Calculated properties

Task: estimate the GGA-PBEsol result for tetragonal Ag₂GaAlO₄ (space group I4̄, No. 82) (remark: doubtful: the gap is so narrow that the bands may be inverted).
Answer: hole effective mass (harmonic mean over directions) 2.501 mₑ

Q: What does GGA-PBEsol give for orthorhombic K₃RbCl₄F₄ (space group Amm2, No. 38)?
A: The hole effective mass (harmonic mean over directions) is 3.266 mₑ, the shear modulus (VRH average) is 8.52 GPa, the isotropic Young's modulus in the Voigt–Reuss–Hill (VRH) scheme is 22.75 GPa, the maximum zone-centre vibrational frequency of the computational cell is 434.2 1/cm, the ΔE_mix vs. I4/mmm RbClF and I4/mmm KClF is 4.003 meV/atom and the ν (Hill average) is 0.335.

Task: estimate the GGA-PBEsol result for monoclinic CsRb₃HFBr₂ (space group Pm, No. 6) (remark: doubtful).
Answer: hole effective mass (harmonic mean over directions) 2.466 mₑ

Q: What does PBEsol+D4+SOC give for orthorhombic Al₄PAsSb₂ (space group Pmm2, No. 25)?
A: The hole effective mass (harmonic mean over directions) is 0.214 mₑ, the shear modulus (VRH average) is 33.95 GPa, the isotropic Young's modulus in the Voigt–Reuss–Hill (VRH) scheme is 87.22 GPa, the ν (Hill average) is 0.285 and the calculated Vickers hardness (empirical relation) is 5.126 GPa.

Task: estimate the GGA-PBEsol result for CdHfN2 (space group I41/amd).
Answer: hole effective mass (harmonic mean over directions) 0.591 mₑ, shear modulus (VRH average) 90.67 GPa, isotropic Young's modulus in the Voigt–Reuss–Hill (VRH) scheme 234.2 GPa, stiffness matrix element C11 355.4 GPa and stiffness matrix element C12 171.0 GPa

Q: What does AK13 give for tetragonal Li₂Be₂PSb (space group P4mm, No. 99)?
A: The hole effective mass (harmonic mean over directions) is 0.338 mₑ.

Task: estimate the DFT-LDA result for rhombohedral CsKTe (space group R3̄m, No. 166) (remark: doubtful).
Answer: hole effective mass (harmonic mean over directions) 2.954 mₑ

Q: What does GGA-PBEsol give for monoclinic TlZnInI₂Br₄ (space group C2, No. 5)?
A: The hole effective mass (harmonic mean over directions) is 0.696 mₑ, the shear modulus (VRH average) is 6.31 GPa, the isotropic Young's modulus in the Voigt–Reuss–Hill (VRH) scheme is 16.98 GPa, the ν (Hill average) is 0.346 and the v_L (polycrystal) is 2.272 km s⁻¹.

Task: estimate the MVS result for monoclinic Al₂B₄As₃PSb₂ (space group Cm, No. 8).
Answer: hole effective mass (harmonic mean over directions) 0.271 mₑ

Task: estimate the vdW-DF3-opt1 result for rhombohedral ordered Mg₀.₅Zn₀.₅Se (space group R3m, No. 160).
Answer: hole effective mass (harmonic mean over directions) 0.303 mₑ

Task: estimate the GGA-PBEsol result for tetragonal AgAlSiO₄ (space group I4̄, No. 82) (remark: doubtful).
Answer: hole effective mass (harmonic mean over directions) 2.813 mₑ

Q: What does vdW-DF-C09 give for ZrPtO4 (space group I41md)?
A: The hole effective mass (harmonic mean over directions) is 1.485 mₑ.

Task: estimate the DFT-LDA result for orthorhombic SnGeSSe (space group Pmn2₁, No. 31).
Answer: hole effective mass (harmonic mean over directions) 0.291 mₑ, shear modulus (VRH average) 24.86 GPa, isotropic Young's modulus in the Voigt–Reuss–Hill (VRH) scheme 61.83 GPa and ν (Hill average) 0.244

Task: estimate the rVV10 result for Sb2SeS3 (space group Cm).
Answer: hole effective mass (harmonic mean over directions) 0.399 mₑ, shear modulus (VRH average) 9.35 GPa, isotropic Young's modulus in the Voigt–Reuss–Hill (VRH) scheme 25.15 GPa, maximum zone-centre vibrational frequency of the computational cell 341.1 1/cm, ΔE_mix vs. C2/m SbSe₂ and C2/m SbS₂ -5.173 meV/atom and ν (Hill average) 0.346

Task: estimate the rSCAN result for monoclinic As₄Se₃SCl₄ (space group Cm, No. 8).
Answer: hole effective mass (harmonic mean over directions) 1.481 mₑ

Task: estimate the MS2 result for Sr2SnF8 (space group C2/m) (remark: doubtful).
Answer: hole effective mass (harmonic mean over directions) 2.704 mₑ